At the transition-state theory on HSE06-D3(BJ)//r2SCAN+rVV10 level, the reaction O-AlMe(OiPr)* + H2O → O-AlMe(OH)* + iPrOH (co-reactant's ligand exchange; following O-H* + AlMe2(OiPr) → O-AlMe(OiPr)* + CH4; the grafted Al is bonded to one O and one OH of the surface) on α-cristobalite SiO2(101) with 4.9 single silanols per nm² (1.63 nm² cell) (remark: r2SCAN+rVV10 missed its lab check on barriers; the products lie above the transition state) shows a common logarithm of the rate coefficient in s⁻¹ for reaction from the adsorbed state at T = 100 °C of 9.4, a common logarithm of the rate coefficient in s⁻¹ for reaction from the adsorbed state at T = 200 °C of 9.9, a common logarithm of the rate coefficient in s⁻¹ for reaction from the adsorbed state at T = 300 °C of 10.2 and a common logarithm of the rate coefficient in s⁻¹ for reaction from the adsorbed state at T = 400 °C of 10.4.